DFT results

compound, space group, method, result
tetragonal FePdPt6, P4/mmm, r²SCAN, Fe–Pt nearest-neighbor distance 2.72 Å; minimum Pt–Pt interatomic distance 2.72 Å; Pd–Pt nearest-neighbor distance 2.77 Å
trigonal F6NiPt, P-31c, r²SCAN+U, Pt–F nearest-neighbor distance 1.95 Å; Ni–F nearest-neighbor distance 2.00 Å
orthorhombic AlFe4V3, Pmmm, r²SCAN, V–Fe nearest-neighbor distance 2.48 Å; Fe–Al nearest-neighbor distance 2.54 Å
monoclinic Ag3BaBi2, C2/m, r²SCAN+rVV10, minimum Ag–Ag interatomic distance 2.78 Å; Ag–Bi nearest-neighbor distance 2.85 Å; Ba–Bi nearest-neighbor distance 3.58 Å
cubic MnV2W, F-43m, r²SCAN, V–Mn nearest-neighbor distance 2.59 Å; minimum V–V interatomic distance 2.59 Å; V–W nearest-neighbor distance 2.59 Å
Pd8AgSe2, Cm, r²SCAN, Pd–Se nearest-neighbor distance 2.49 Å; Pd–Ag nearest-neighbor distance 2.73 Å
rhombohedral Cs2F6GaV, R-3m, r²SCAN+U, V–F nearest-neighbor distance 1.96 Å; Ga–F nearest-neighbor distance 2.55 Å; Cs–F nearest-neighbor distance 3.19 Å
hexagonal Al3RuSc3Sn2, P-62m, r²SCAN, Ru–Al nearest-neighbor distance 2.61 Å; Sc–Ru nearest-neighbor distance 2.75 Å; Al–Sn nearest-neighbor distance 2.79 Å